Calculated properties

formula	space group	case	theory	remark	result
free-standing (110) film of 5 cation layers cut from zinc blende (F-43m) ZnO	-	Miller indices referred to a 4.5 × 4.5 × 4.5 Å cell, clean surface	HSE06 on r²SCAN+rVV10 geometries	this method missed its lab check; the k-mesh can miss a band edge	ionisation energy (from the bulk band edge, mean of both faces) 7.06 eV
gaseous (CH3)2NNH2	-	-	PBE0-D3(BJ)	-	longest N-H distance 1.02 Å
ditantalum boride (Ta₂B)	I4/mcm	-	optB88-vdW//rev-vdW-DF2	not checked against measurements; has imaginary modes	formation energy -0.50 eV/atom
the reaction CH2CC* → CHCC* + H* on Mo(111)	-	-	harmonic transition-state theory on r²SCAN+rVV10//rev-vdW-DF2	the same calculation in rev-vdW-DF2 missed its lab check on barriers	log10 of the forward rate constant in s⁻¹ (200 °C) 6.9; log10 of the forward rate constant in s⁻¹ (300 °C) 8.0; log10 of the forward rate constant in s⁻¹ (400 °C) 8.8; log10 of the backward rate constant in s⁻¹ (300 °C, per site at unit coverages) 5.5
niobium disilicide (NbSi₂)	P6₂22	Si-site Ni	DFT (r2SCAN)	-	relaxation volume (243-site supercell) 0.2 Å³; distance from the defect atom to the nearest Si atom 2.45 Å; Bader charge of the Ni defect atom -0.43 e
monoclinic HfO2	P21/c	interstitial Co, in its lowest form at each charge	DD-r²SCAN	the supercell may bias an open shell's anisotropy; not checked against measurements	lowest principal value of the elastic dipole (positive if it expands the crystal) (charge +3, Fermi level at the valence band top) 0.2 eV; middle principal value of the elastic dipole (positive if it expands the crystal) (charge +3, Fermi level at the valence band top) 9.8 eV; highest principal value of the elastic dipole (positive if it expands the crystal) (charge +3, Fermi level at the valence band top) 16.9 eV
Ti adatom on freestanding monolayer 1T-PtSe₂	-	-	hybrid DFT (HSE06)	such values missed their lab check	transition level above valence band (+2/+1) -0.18 eV; transition level below conduction band (+2/+1) 2.16 eV; transition level relative to the vacuum level (+2/+1) -6.31 eV
initially bare amorphous Al2O3, after replacing 0.9 O per nm² by 2 F each	-	reaction O(surface) + F2(g) → 2 F(surface) + 1/2 O2(g), 1.11 nm² cell	r²SCAN+rVV10	not checked against measurements; a rebuilt layer, which a real surface needn't reach; one patch of a glass that a learned potential made; the slab may be too thin	mean reaction energy (from zero up to this coverage) -6.39 eV
Ta-doped β-Ga₂O₃ (C2/m, 8.33% of Ga sites substituted, 3.2×10²¹ cm⁻³)	-	neutral dopant in a periodic supercell, site coordinated by 6 O, undoped r2SCAN lattice parameters, without SOC	DFT (r2SCAN)	the same calculation in HSE06 missed its lab check; the band is ill-defined, so it's taken as rigid; dopant states pin the Fermi level, so the carrier count is an estimate	Fermi level above the valence band edge 4.736 eV; rise of the absorption edge 1.777 eV
thermal ALD of TiAl on Al-terminated γ-TiAl(110) from TiBr4, then AlH3(N(CH3)3)	-	doses: 10 Pa for 2 s then 100 Pa for 10 s, with 5 s purges	a mean-field microkinetic model on optB88-vdW//rev-vdW-DF2 (worse than guessing on published processes)	this model missed its lab check; some by-products' volatility is assumed; the cycles deposit an excess of the co-reactant's metal, off the film's composition; the amount may depend on the film's assumed reach; the co-reactant alone keeps depositing its own metal	net Al growth per cycle (300 °C) 62 atoms/nm²; net Ti growth per cycle (300 °C) 11 atoms/nm²
amorphous In-Ga-Zn oxide (In:Ga:Zn = 1:1:4)	-	O atom (bonded to 4 Zn at 1.95 to 2.05 Å), defect-free, quenched sample 3	LAK on r²SCAN geometries	such values missed their lab check; a learned potential made the glass	quadrupole coupling C_Q of ¹⁷O -1.92 MHz
As6 Mg4 Rh7	Im3̄m	relaxed using the r2SCAN functional	LAK + Boltzmann transport with a constant mean free path	not checked against measurements	transverse orbital magnetoresistance Δρ/ρ (averaged over three axes, with field times mean free path at 100 T nm) 2.5 %; transverse orbital magnetoresistance Δρ/ρ (averaged over three axes, with field times mean free path at 1000 T nm) 48 %; longitudinal orbital magnetoresistance Δρ/ρ (averaged over three axes, with field times mean free path at 100 T nm) 1.0 %; longitudinal orbital magnetoresistance Δρ/ρ (averaged over three axes, with field times mean free path at 1000 T nm) 19 %
atomic C on the Ru/Si-terminated CsCl-type RuSi(110) surface	-	C at its most stable site, 1.4 atoms/nm²	RPBE on rescaled rev-vdW-DF2 geometries	the same calculation in rev-vdW-DF2 missed its lab check on pure metals	adsorption energy (C taken from gaseous CH4 minus 2 H2, negative if exothermic) 2.68 eV
aqueous Si(CH₃)₃-NHSiH₃ + HF + H₃O⁺ reaction (Si–N cleavage, SiCN cluster model)	-	3 extra explicit H2O, [preassociated etchant] = 1 M, direct route, no adduct	ωB97M-V/SMD//B3LYP-D4	this method missed its lab check	Gibbs energy of the reactant complex relative to the separated reactants (25 °C) -8.4 kJ/mol; Gibbs energy of the transition state relative to the separated reactants (Si-F forms, Si-N breaks and H transfer, 25 °C) 18.9 kJ/mol; Gibbs energy of the product complex relative to the separated reactants (25 °C) -67.2 kJ/mol
adsorbate-free Ni(111) surface	-	ordered monolayer of the thiol C4H10S (R-SH → RS* + ½ H2, R = butyl)	r²SCAN+rVV10 on rev-vdW-DF2 geometries	not checked against measurements; a small difference, which magnifies errors	reaction energy per added molecule (on going from 3.85 to 4.81 per nm², negative if favourable) -2.0 eV; reaction energy per added molecule (on going from 4.81 to 5.50 per nm², negative if favourable) -2.1 eV
Hf₀.₅Zr₀.₅O₂ in the tetragonal P42/nmc structure with Y replacing 6.25% of the cations, charge-balanced by vacancies on 1.56% of the O sites	-	epitaxially strained to the (111) plane of the polar phase at +1% biaxial strain, in its own lowest-energy orientation, single Hf₁₅Zr₁₅Y₂O₆₃ SQS	r²SCAN+rVV10	the tetragonal cell is distorted, and is tetragonal only on average	effective coordination number of Y 7.6; mean bond length of Y 2.320 Å; effective coordination number of Hf 6.5; mean bond length of Hf 2.132 Å; effective coordination number of Zr 6.6; mean bond length of Zr 2.149 Å
cubic zinc-blende GaN with 25% of the cations substituted by B	-	fully relaxed, single Ga₃₆B₁₂N₄₈ SQS	r²SCAN+rVV10	not checked against measurements	energy relative to the wurtzite phase 13.5 meV per formula unit
wurtzite AlN doped with 33.3% Y on the cation sites	-	0 GPa, one Al₃₂Y₁₆N₄₈ quasirandom supercell, spatially uniform +P to −P switching through P6_3/mmc	DFT-LDA	-	spontaneous polarization (half the charge switched along c) 105.6 μC/cm²
gas-phase oxidative addition Ru(PhEt) + H2 → RuH2(PhEt)	-	PhEt: ethylbenzene	PBE0-D3(BJ)//ωB97X-D3(BJ) (ωB97X-V for some structures)	the same calculation in ωB97M-V missed its lab check on activation energies; DFT didn't confirm the whole path	transition-state enthalpy at 298 K (relative to the separated reactants, triplet path, step 2 of 2) -67.1 kJ/mol
Ga₂O₃ (amorphous)	-	Ga atom (neighbours O at 1.91, 1.91, 1.91 and 1.92 Å; nearest metal Ga at 2.90 Å; 1.66 Å from the defect) at an O vacancy (charge +1; the missing O was bonded to 3 Ga; nearest metals Ga at 1.7 Å, Ga at 2.0 Å, Ga at 2.3 Å, Ga at 3.3 Å and Ga at 3.3 Å)	HSE06 on r²SCAN geometries	not checked against measurements; a learned potential made the glass; this method's Ga and In couplings were 30 to 70% too small in two measured radicals; the isotropic part lacks core polarization; this form is never the stable one in HSE06	isotropic ⁶⁹Ga hyperfine coupling 631 MHz; principal ⁶⁹Ga hyperfine value (smallest in size) 594 MHz; principal ⁶⁹Ga hyperfine value (middle in size) 599 MHz; principal ⁶⁹Ga hyperfine value (largest in size) 700 MHz
V_O in amorphous In-Ga-O (In:Ga = 3:1 at. ratio)	-	180-atom supercell, sample 8	DFT (r2SCAN)	a learned potential made the glass; not checked against measurements	mean energy over all O sites, relative to the most stable form found (charge +2, each only locally relaxed) 1.52 eV; standard deviation of the energy over all O sites (charge +2, each only locally relaxed) 0.70 eV
cubic diamond (carbon)	-	substitutional Mg atom, charge +1, spin 3/2, about Td symmetry, nucleus: Mg with 12 C at 1.87 to 2.56 Å, part of the defect, 1.87 Å from the atom with the most spin	DD-PBE0 on HSE06 geometries	the isotropic part lacks core polarization	isotropic ²⁵Mg hyperfine coupling a 11.9 MHz; axial ²⁵Mg hyperfine coupling b (A∥ = a + 2b) 0.00 MHz
adlayer of Me-amd on Al/Ni-terminated NiAl(110)	-	0.94 nm² cell, Me-amd: N,N'-dimethylacetamidinate	optB88-vdW//rev-vdW-DF2	not checked against measurements; the surface itself rearranges; a forced packing, past saturation	mean formation energy per adsorbate (5.3 per nm², against CH4(g), NH3(g) and H2(g)) 4.79 eV
pristine RuAl (110) facet	-	surface Ru atom (bonded to H, 6 Al and 4 Ru, and to C and Pt of the adsorbate; 0.2 Å above the adsorbate-free surface's top heavy atom) beside intact adsorbed Pt(MeCp)Me3, adsorbed at a surface density of 1.00 × 10¹⁴ per cm²	PBEsol ΔSCF on r²SCAN+rVV10 geometries	its lab check passed, but had no case like this; partly dissociated, with a bond stretched by over 18%; at best metastable, as a reacted form is lower	core-level Ru 3d5/2 binding-energy shift (relative to the substrate's own line) 0.43 eV
TaCl₅ adsorbed on the clean Rh(111) surface	-	intact molecule, surface coverage 1.01 nm^-2	r²SCAN+rVV10	-	deformation energy of the surface 0.40 eV; deformation energy of the adsorbate 2.68 eV; interaction energy of the deformed adsorbate and surface -6.65 eV; nonlocal dispersion term of the adsorption energy -0.97 eV; zero-point energy change on adsorption 0.01 eV; highest harmonic wavenumber of the adsorbate 341 cm-1
monoclinic HfO2(001) on amorphous SiO2	-	O atom (bonded to 2 Hf at 1.92 to 1.93 Å with an angle of 139°; 2.3 Å from the defect's centre; 0.3 Å into the monoclinic HfO2 from the interface) at interstitial H (charge -1; 1.2 Å into the monoclinic HfO2 from the interface) in a stack	HSE06 ΔSCF	atoms' shifts narrowly missed their lab check; one small model of the interface	core-level O 1s binding-energy shift (relative to the same atom without the defect) -0.48 eV
Be-substituted rocksalt MgO (1 Be_Mg per 16-f.u. cell)	-	0% biaxially strained (001) film, R3m structure, pseudo-cubic axes a ≤ b, single-domain fixed-strain response at 0 K	r²SCAN+rVV10 with PBEsol's Born charges and ε∞	not checked against measurements; r2SCAN+rVV10 misses the rise in permittivity seen in real (Be,Mg)O films	permittivity between fields of ±1 MV/cm (normal to the film) 9.80; polarization induced by 1 MV/cm (normal to the film) 0.78 μC/cm²; energy density stored at 1 MV/cm (normal to the film) 0.39 J/cm³
bare Cu(111)	-	reaction HfCp(NMe2)3 → C11H22HfN3* + H* (by C-H scission; HfCp(NMe2)3 = (cyclopentadienyl)tris(dimethylamido)hafnium) at a full inhibitor layer of 1,3-dimethylimidazol-2-ylidene (bound by IMe → C5H7N2* + ½ H2; 3.4 per nm²), 1.48 nm² cell, gas at 10 Pa	transition-state theory on optB88-vdW//r²SCAN+rVV10	not checked against measurements; a product has no bond to the surface, and might desorb; the inhibitors move aside, over an unknown barrier; with estimated vibrations	log10 of the reverse rate constant in s⁻¹ (250 °C) 7.9
InGaZnO4	P2/m	Os on Ga's site, with its cations ordered, net spin 2 μB at charge +3 and 1 μB at charge +2	DD-r²SCAN + one-dimensional multiphonon theory with HSE06 coupling	the carrier changes its orbital on the way; from an extrapolated curve; other routes probably dominate; such values missed their lab check badly, and real capture can be far faster	direct multiphonon capture cross-section at 300 K (electron capture at charge +3) 5.8e-21 cm²
Lu1 Ni2 Si2	I4/mmm	relaxed using the r2SCAN functional	LAK + Boltzmann transport with a constant mean free path	not checked against measurements	transverse orbital magnetoresistance Δρ/ρ (averaged over three axes, with field times mean free path at 100 T nm) 0.89 %; transverse orbital magnetoresistance Δρ/ρ (averaged over three axes, with field times mean free path at 1000 T nm) 24 %; longitudinal orbital magnetoresistance Δρ/ρ (averaged over three axes, with field times mean free path at 100 T nm) 0.49 %; longitudinal orbital magnetoresistance Δρ/ρ (averaged over three axes, with field times mean free path at 1000 T nm) 13 %
gaseous SiCl3(OSiH3)⁻	-	doublet, anion of: trichloro(siloxy)silane	ωB97X-D3(BJ)	-	zero-point energy 0.947 eV
β-molybdenum disilicide	P6₂22	interstitial Na atom	r²SCAN with HSE06 band edges	the carriers may be the host's own; a lower state may be missing; a further charge may be stable; this method missed its lab check	highest stable charge 1 e; lowest stable charge 0.00 e